First-principles data

Q: What does transition-state theory on r²SCAN+rVV10 (no better than guessing on published processes) give for the initial uptake of tetrakis(dimethylamido)hafnium after the inhibitor butanethiol (100 Pa; a layer with a one-molecule gap in each cell wherever it stays) on TiN(111), with a full layer of O in the places of the next N, and H on one O in three versus amorphous HfO2 with 6.7 OH per nm² (precursor at 10 Pa) (remark: this method missed its lab check on sticking probabilities; first steps on ideal surfaces, not a film's selectivity; one patch of a glass that a learned potential made; this approach missed its lab check on selectivity; uptake on HfO2 is rough; uptake on oxidised TiN is rough)?
A: The log₁₀ of the uptake selectivity ratio, oxidized TiN over HfO<sub>2</sub>, at 150 °C is 0.0 and the log₁₀ of the uptake selectivity ratio, oxidized TiN over HfO<sub>2</sub>, at 250 °C is 0.2.

Task: estimate the RPBE ΔSCF on r²SCAN+rVV10 geometries result for a surface Si atom (bonded to H, Si and 4 Ti; level with the adsorbate-free surface's top heavy atom) beside reacted HBr (split into Br (on Ti) and H (on Si and Ti)) on pristine (001) facet of C54-type TiSi<sub>2</sub> (0.64 nm⁻² coverage) (remark: its lab check passed, but had no case like this; the thin slab distorts; the surface is metastable, as it has a lower form; other products may be lower).
Answer: Si 2p3/2 core-level binding energy relative to E<sub>F</sub> (calibrated against one experimental peak) 99.56 eV and binding energy offset of the silicon 2p3/2 photoemission peak from the substrate's own peak 0.48 eV

Q: What does r²SCAN+rVV10 give for tetragonal P42/nmc HfO<sub>2</sub> with Y substituting 6.25% of the cation sites and charge-compensating vacancies on 1.56% of the O sites (on a (001) polar-phase template at -3% epitaxial strain, in its own energetically favored orientation, one Hf<sub>30</sub>Y<sub>2</sub>O<sub>63</sub> quasirandom configuration)?
A: The mass density ρ is 10.499 g/cm^3 and the ω<sub>eff</sub> of the polar phonons is 215 cm⁻¹.

Q: What does PBEsol (partly with r²SCAN force constants) + T-matrix and Boltzmann transport give for a vacancy on O's site in monoclinic HfO2 in P21/c (threefold O site, charge +2, no free-carrier scattering, 1e20 defects/cm³, averaged over directions) (remark: the same calculation in r2SCAN missed its lab check on dopants that give free carriers; the defect's scattering is probably a little low; the host's anharmonic force constants fit less well than usual; a lower structure may have been missed; this charge state may not be the stable one)?
A: The lattice thermal conductivity κ<sub>L</sub> at 200 K is 16.1 W/(m·K), the lattice thermal conductivity κ<sub>L</sub> at 400 K is 8.28 W/(m·K) and the lattice thermal conductivity κ<sub>L</sub> at 600 K is 5.78 W/(m·K).

Q: What does scalar-relativistic r²SCAN give for an isolated pair of neutral Se and Ag atoms (lowest electronic state found, the interaction energy over the bare nuclei's repulsion) (remark: not checked against measurements)?
A: The screening function φ(0.3 Å) is 0.127, the screening function φ(0.35 Å) is 0.0996, the screening function φ(0.4 Å) is 0.0804, the screening function φ(0.45 Å) is 0.0643, the screening function φ(0.5 Å) is 0.0509 and the screening function φ(0.6 Å) is 0.0334.

Task: estimate the r2SCAN meta-GGA result for cubic AlAs in F-43m (fully relaxed (111)[11-2] shear deformation).
Answer: elastic strain energy per atom at a shear strain of 1.4% 0.5 meV atom⁻¹, elastic strain energy per atom at a shear strain of 3.5% 3.1 meV atom⁻¹, elastic strain energy per atom at a shear strain of 7% 11.8 meV atom⁻¹, elastic strain energy per atom at a shear strain of 10.5% 25.6 meV atom⁻¹, elastic strain energy per atom at a shear strain of 14% 43.7 meV atom⁻¹ and elastic strain energy per atom at a shear strain of 17.5% 65.6 meV atom⁻¹

Task: estimate the r²SCAN on r²SCAN+rVV10 geometries result for reacted AlMe2(OiPr) (split into C4H10AlO (on Ru) and CH3 (on Ru)) on adsorbate-free Ru(0001) (0.99 nm⁻² coverage) (remark: other products may be lower).
Answer: work function after adsorption 4.14 eV

Q: What does a mean-field microkinetic model on r²SCAN+rVV10//rev-vdW-DF2 (worse than guessing on published processes) give for thermal ALD of RuSi on Ru/Si-terminated CsCl-type RuSi(110) from Ru(acac)2(CO)2, then SiH4, then H2 (doses: 10 Pa for 2 s then 100 Pa for 10 s then 100 Pa for 10 s, with 5 s purges, acac: acetylacetonate) (remark: this model missed its lab check; the model has no sink for the precursor's carbon, so any that stays limits growth; saturation is unsure, as dense layers rebuild the surface; self-limited growth, off the film's composition, with solid SiO2 favoured)?
A: The net areal density of Ru atoms added per cycle at 300 °C is 0.22 atoms/nm², the net areal density of Si atoms added per cycle at 300 °C is 0.33 atoms/nm², the net areal density of Ru atoms added per cycle at 400 °C is 0.51 atoms/nm² and the net areal density of Si atoms added per cycle at 400 °C is 0.76 atoms/nm².

Q: What does transition-state theory on PBE0-D3(BJ) give for the gas-phase reaction Co(MeCp)2 + H2O → Co(MeCp)(OH) + MeCpH (remark: not checked against measurements; a ground state's spin is unsure; the products need a change of spin; the barrier from the reactants' complex may be much higher)?
A: The decadic logarithm of the rate per molecule (s⁻¹) at T = 200 °C with 100 Pa of the co-reactant is -9.1, the decadic logarithm of the rate per molecule (s⁻¹) at T = 300 °C with 100 Pa of the co-reactant is -7.1 and the decadic logarithm of the rate per molecule (s⁻¹) at T = 400 °C with 100 Pa of the co-reactant is -5.6.

Q: What does HSE06 on r²SCAN geometries give for an H that isn't a hydroxyl's at an O vacancy holding one H (charge 0; with one electron trapped on metals) in amorphous form of Ga<sub>2</sub>O<sub>3</sub> (remark: not checked against measurements; a learned potential made the glass; such forms are almost never the stable ones; some sites may ionize in a larger cell)?
A: The isotropic ¹H hyperfine coupling (mean over the 3 sites where it's bonded to 3 Ga) is 86 MHz.

Q: What does r²SCAN+rVV10//rev-vdW-DF2 give for orthorhombic IrF<sub>4</sub> in Fdd2 (remark: open d shells are described poorly without a U; only collinear orders in a small cell were searched)?
A: The total magnetic moment per formula unit is 1 Bohr magnetons and the largest local moment is 0.68 Bohr magnetons.

Q: What does r²SCAN+rVV10 give for the reaction Si-CH3 + HF → Si-F + CH4 of one molecule with one Si-CH3 bond in amorphous SiC:H with a hydrogen content of 42 at.% (simulation cell Si<sub>40</sub>C<sub>44</sub>H<sub>60</sub>) (at one 1.86 Å bond picked as typical, with the attacked Si bonded to 4 C, and the leaving C to 3 H and 1 Si at angles of 107°, 113° and 114° to the bond, in the product) (remark: the glass is a bond-switching model)?
A: The distance of the molecule's fluorine atom from the attacked silicon atom is 1.62 Å.